DFT results

1. GaAlPAs [P3m1], +3% biaxial strain in the (0001) plane, other dimensions held: MS2 hole mass (harmonic mean over directions) 0.205 m_e, energy relative to the unstrained cell 23.38 meV/atom, mean in-plane stress, positive in tension 5.464 GPa